Calculated properties

Calculations on Al4GeSiTe2 (I-42m) with r²SCAN+rVV10 yield a ρ of 3.66 g/cm^3 and a crystal binding energy relative to isolated atoms of 3.81 eV per atom.
Calculations on Sr11GaBi6Sb3 (Iba2) with r²SCAN+rVV10 yield a ρ of 6.01 g/cm^3, a signed distance to the hull of all other phases (positive above) of -25 meV per atom and a crystal binding energy relative to isolated atoms of 3.42 eV per atom.
Calculations on AgOCN (P21/m) with rev-vdW-DF2 yield a ρ of 4.07 g/cm^3 and a signed distance to the hull of all other phases (positive above) of 258 meV per atom. As measured, it has a density of 4.09 g/cm³ (cyanate).
With r2SCAN, we obtain for Zr6N5 (I4/mmm) a ρ of 7.08 g/cm^3, a signed distance to the hull of all other phases (positive above) of 40 meV per atom, a crystal binding energy relative to isolated atoms of 7.04 eV per atom and a total density of states (TDOS) at EF of 0.60 per eV per atom.
With r2SCAN, we obtain for beryllium silicate (R-3) a ρ of 2.97 g/cm^3, a signed distance to the hull of all other phases (positive above) of -15 meV per atom and a crystal binding energy relative to isolated atoms of 6.39 eV per atom. In the lab, it shows a density of 2.98 g/cm³ (phenakite, measured specific gravity).
Calculations on Re4RuAl3 (P4/mmm) with PBEsol yield a ρ of 13.83 g/cm^3 and a total density of states (TDOS) at EF of 0.52 per eV per atom.
With r2SCAN, we obtain for Bi2InO5 (Pnma) a ρ of 8.56 g/cm^3, a signed distance to the hull of all other phases (positive above) of 97 meV per atom, a crystal binding energy relative to isolated atoms of 3.95 eV per atom and a total density of states (TDOS) at EF of 0.18 per eV per atom.
Calculations on TiMnFeSi (F-43m) with r2SCAN yield a ρ of 6.72 g/cm^3, a signed distance to the hull of all other phases (positive above) of 101 meV per atom, a crystal binding energy relative to isolated atoms of 4.72 eV per atom and a total density of states (TDOS) at EF of 0.73 per eV per atom.
With r²SCAN+U, we obtain for Li2CuTiO4 (C2/m) a ρ of 4.02 g/cm^3 and a signed distance to the hull of all other phases (positive above) of 65 meV per atom.
Calculations on La2ThH6 (I4/mmm) with r2SCAN yield a ρ of 6.53 g/cm^3, a signed distance to the hull of all other phases (positive above) of 1 meV per atom, a crystal binding energy relative to isolated atoms of 3.79 eV per atom and a total density of states (TDOS) at EF of 0.25 per eV per atom.
Calculations on hexagonal GST-225 with rev-vdW-DF2 yield a ρ of 6.31 g/cm^3 and a signed distance to the hull of all other phases (positive above) of 4 meV per atom. In experiments on it, the density is 6.35 g/cm³ (trigonal, single crystal, X-ray density).
Calculations on Sn3GeAs4 (Pm-3m) with r2SCAN yield a ρ of 6.64 g/cm^3, a signed distance to the hull of all other phases (positive above) of 92 meV per atom, a crystal binding energy relative to isolated atoms of 3.10 eV per atom and a total density of states (TDOS) at EF of 0.35 per eV per atom.